Simulation summary

Task: estimate the r²SCAN result for BeZn7TeSe7 in R3m, #160.
Answer: bulk modulus B_0 64 GPa

Task: estimate the r²SCAN result for WMoO6 in P-1.
Answer: shear modulus G 29 GPa and E 71 GPa

Q: What does r²SCAN give for Cu2NiSn intermetallic in Pmmn, #59?
A: The bulk modulus B_0 is 148 GPa.

Q: What does r²SCAN give for MgCuLiSiO4 in Pc, #7?
A: The bulk modulus B_0 is 109 GPa.

Task: estimate the r2SCAN+rVV10 result for Ca3CO in Pnma.
Answer: V/N 17.5 Å^3/atom

Q: What does GGA-PBEsol give for Hf4Ti2Ta6Re3Au4 in Cmmm?
A: The heat of formation is -0.34 eV/atom.

Task: estimate the r²SCAN result for ZnMgCu2Na2Te4 in Pm, #6.
Answer: D_calc 4.85 g/cm3, energy relative to the most stable decomposition products 37 meV per atom and atomisation energy per atom 2.88 eV/atom

Task: estimate the GGA-PBEsol result for ScGaO3 (scandium gallium oxide) in R-3, #148.
Answer: D_calc 5.10 g/cm3 and energy relative to the most stable decomposition products 50 meV per atom